N8Si5Zr in I-4, tetragonal (-1.5% (001) biaxial strain) was studied in LDA (remark: doubtful), where its hole mass (harmonic mean over directions) equals 2.314 m_e. Hf3N8Si3 in P-6, hexagonal was studied in PBEsol (remark: doubtful), where its hole mass (harmonic mean over directions) equals 3.470 m_e. Within GFN1-xTB (tight binding), ordered MoS0.25Se1.75 in Pm, monoclinic (-1% uniaxial deformation along [100]) (remark: doubtful: it relaxed to a cell whose proportions differ from the given one's by over 8%) is found to have a hole mass (harmonic mean over directions) of 1.260 m_e, an energy relative to the unstrained cell of 0.763 meV/atom and a uniaxial stress, positive in tension of -1.236 GPa. BeCd3S2Se2 in P3m1, trigonal was studied in RPBE, where its hole mass (harmonic mean over directions) equals 0.427 m_e. Within PBE+D3(BJ), SnSiS4 in P3m1 is found to have a hole mass (harmonic mean over directions) of 0.713 m_e. Within PBEsol, spinel O4SiZn2 is found to have a hole mass (harmonic mean over directions) of 1.109 m_e. Within LDA, MoS2Se2W in P3m1, trigonal is found to have a hole mass (harmonic mean over directions) of 0.759 m_e. Within PBE, ordered Sc0.75In0.25N in Pm-3m, cubic (-2.4% (001) biaxial strain, out-of-plane dimension fixed) is found to have a hole mass (harmonic mean over directions) of 0.529 m_e, an energy relative to the unstrained cell of 21.71 meV/atom and a mean in-plane stress, positive in tension of -12.70 GPa. Within PBEsol, Hf2ZrSnO8 in P1 (remark: doubtful) is found to have a hole mass (harmonic mean over directions) of 2.501 m_e. O2Ti(B) in C2/m, monoclinic (+1.6% (001) biaxial strain) was studied in PBEsol (remark: doubtful), where its hole mass (harmonic mean over directions) equals 3.957 m_e. Experiment gives unstrained TiO2 (anatase, I41/amd) a hole mass of 0.8 m_e (298 K). Within PBEsol, rutile SnO2 in P42/mnm (+0.75% biaxial strain in the (110) plane) is found to have a hole mass (harmonic mean over directions) of 1.405 m_e, an energy relative to the unstrained cell of 1.913 meV/atom and a mean in-plane stress, positive in tension of 3.665 GPa. Within PBEsol, ordered Ga0.625Al0.375N in Cm, monoclinic (+1.5% uniaxial deformation along [001]) is found to have a hole mass (harmonic mean over directions) of 0.537 m_e, an energy relative to the unstrained cell of 2.237 meV/atom and a uniaxial stress, positive in tension of 4.455 GPa.